Computed values

We ran r2SCAN+rVV10 shifted to the HSE06 gap on Ba3MnThS6 (R-3c, No. 167) and found that its RI (long-wavelength limit) is 2.32, its ε_∞ is 5.36, its refractive index at 589 nm is 2.43, its birefringence in the long-wavelength limit is 0.095, its Δn at 589 nm is 0.122 and its Abbe number (ν_d) is 14.
We ran r2SCAN+rVV10 on BiCuP2Se6 (P-31c, No. 163) and found that its abs(C_Q) for Cu is 4.39 MHz, its highest nuclear quadrupole resonance frequency of copper is 2.19 MHz, its zz component of the P electric-field-gradient tensor in its principal axis system is -0.63 ×10²¹ V/m², its EFG asymmetry parameter η at the P site is 0.00, its zz component of the Se electric-field-gradient tensor in its principal axis system is 41.9 ×10²¹ V/m² and its EFG asymmetry parameter η at the Se site is 0.41.
We ran r²SCAN on Y8AuIn3 (P6_3mc, No. 186) and found that its magnetic moment is 0.00 μB/atom.
We ran r2SCAN shifted to the HSE06 gap on CsNa2VO4 (I-42m, No. 121) and found that its ordinary index n_o at 589 nm (E ⊥ c) is 1.79 and its index of refraction along c at a wavelength of 589 nm is 1.80.
When C22H36N4O8 (P-1, No. 2) is calculated with r2SCAN+rVV10, the average QTAIM charge of C is 0.46 e, the average QTAIM charge of H is 0.13 e, the average QTAIM charge of O is -1.21 e and the average QTAIM charge of N is -1.25 e.
When CsCu2Sc3Te6 (C2/m) is calculated with r2SCAN+rVV10, the formation energy from the elements is -1.15 eV/atom.
When Li3U2HfS6 (C2/m) is calculated with r²SCAN, the average volume per atom is 19.8 A^3/atom.
When AgGa5Al2 (P1, No. 1) is calculated with r²SCAN, the hyperbolic window width is 0.00 eV and the interband ε_2 averaged over 800–2500 nm is 86.
We ran r²SCAN on 193Ir Mössbauer spectroscopy of GeIrSe (P2_1, No. 4) and found that its ⟨δ⟩ relative to Ir metal is -0.32 mm/s.
We ran r²SCAN on La3YAu2 (Pmc2_1, No. 26) and found that its interband contribution to ε_2 at 0.5 eV is 46, its interband contribution to ε_2 at 0.75 eV is 39, its interband contribution to ε_2 at 1 eV is 38, its interband contribution to ε_2 at 1.25 eV is 34, its interband contribution to ε_2 at 1.5 eV is 30 and its interband contribution to ε_2 at 2 eV is 20.
When Cu2MgSiSeS3 (Cm, No. 8) is calculated with r²SCAN, the effective mass of electrons along the crystallographic b axis is 0.25 mₑ, the electron effective mass at 19° from the a axis is 0.27 mₑ and the electron effective mass m_e* at 19° from the (001) normal is 0.31 mₑ.
We ran r²SCAN on Fe2Co (I4/mmm, No. 139) and found that its shear modulus μ is 105 GPa, its E is 268 GPa, its ν is 0.27, its volumetric mass density is 8.20 g/cm³, its inverse volume compressibility is 196 GPa and its elastic anisotropy index Aᵁ is 0.60.
When Gd2Te3 (Pnma, No. 62) is calculated with r2SCAN+rVV10, the Curie–Weiss temperature is -13 K.
We ran r2SCAN+rVV10 on C7H4CuNS2 (I-4, No. 82) and found that its electron density-of-states effective mass is 7.3 mₑ, its effective density of states in the conduction band at 300 K is 4.9e+20 per cm³, its splitting between the lowest and second-lowest conduction bands is 0.01 eV, its valence-band density-of-states effective mass is 14 mₑ, its effective DOS N_v (T = 300 K) is 1.3e+21 per cm³ and its energy spacing of the two uppermost valence bands is 0.28 eV.
We ran r2SCAN+rVV10 on C13H9BF2N2S (Cc) and found that its n(C 2p) per atom summed over filled states is 2.8, its carbon 2p band centre (filled states only, valence band top at zero) is -4.78 eV, its n(H 1s) per atom summed over filled states is 0.7, its hydrogen 1s band centre (filled states only, valence band top at zero) is -6.44 eV, its n(B 2p) per atom summed over filled states is 1.1 and its boron 2p band centre (filled states only, valence band top at zero) is -6.81 eV.
When GeIrTe4 (C2/m, No. 12) is calculated with r2SCAN+rVV10, the partial DOS of Ge 4s states at E_F per eV and Ge atom is 0.029, the partial DOS of Ge 4p states at E_F per eV and Ge atom is 0.12, the partial DOS of Ir 5d states at E_F per eV and Ir atom is 0.32, the partial DOS of Te 5s states at E_F per eV and Te atom is 0.015 and the partial DOS of Te 5p states at E_F per eV and Te atom is 0.52.